formula	symmetry	system	theory	result
NbW2Mo8	C2/m	(001) surface, 11.9 Å film	r²SCAN	⟨d_NN⟩ 2.622 Å; slab thickness between the outermost nuclei 10.96 Å; minimum interatomic distance 2.508 Å
Ag₂CuIn₄	C2/m, No. 12	(110) surface plane, film 8.1 angstroms in thickness	r²SCAN	⟨d_NN⟩ 2.696 Å; slab thickness between the outermost nuclei 7.217 Å; minimum interatomic distance 2.659 Å
IrO₂	-	(100) slab, approximately 9 Å thick, with S on the outermost O sites	PBEsol	⟨d_NN⟩ 1.997 Å; separation of the outermost nuclei along the surface normal 9.505 Å; distance from a substituent to the closest unsubstituted atom of the slab 2.163 Å
GaAl₂P₂Sb	I4̄m2, No. 119	(100) surface plane, film 8.0 angstroms in thickness	r²SCAN	⟨d_NN⟩ 2.395 Å; slab thickness between the outermost nuclei 6.670 Å; minimum interatomic distance 2.332 Å
Ti₄C₂GeSn	P6̄m2, No. 187	(112̄0) surface plane, film 6.2 angstroms in thickness	r²SCAN	⟨d_NN⟩ 2.209 Å; slab thickness between the outermost nuclei 5.231 Å; minimum interatomic distance 1.995 Å
W3B2	P4/mbm	(101) surface, 9.7 Å film	r²SCAN	⟨d_NN⟩ 2.153 Å; slab thickness between the outermost nuclei 8.895 Å; minimum interatomic distance 1.834 Å
Bi₃TeSe₃	P2₁/m, No. 11	(010) surface plane, film 6.1 angstroms in thickness	r²SCAN	⟨d_NN⟩ 2.711 Å; slab thickness between the outermost nuclei 4.404 Å; minimum interatomic distance 2.555 Å
YRhAu2	I-4m2	(100) surface, 8.3 Å film	r²SCAN	⟨d_NN⟩ 2.785 Å; slab thickness between the outermost nuclei 6.491 Å; minimum interatomic distance 2.712 Å
FePt₃Ga	C2/c, No. 15	(001) surface plane, film 8.7 angstroms in thickness	r²SCAN	⟨d_NN⟩ 2.554 Å; slab thickness between the outermost nuclei 6.837 Å; minimum interatomic distance 2.491 Å
KRuPb2O6	P21/c	(010) surface, 6.3 Å film	PBEsol	⟨d_NN⟩ 2.041 Å; slab thickness between the outermost nuclei 5.060 Å; minimum interatomic distance 1.789 Å
Pt5Pd3	P4/mmm	(110) surface, 9.8 Å film	r²SCAN	⟨d_NN⟩ 2.730 Å; slab thickness between the outermost nuclei 7.938 Å; minimum interatomic distance 2.682 Å
Nb4CrSi3	-	(101) film, about 9 Å thick, with V for the outermost Nb	PBEsol	⟨d_NN⟩ 2.469 Å; separation of the outermost nuclei along the surface normal 7.124 Å; distance from a substituent to the closest unsubstituted atom of the slab 2.444 Å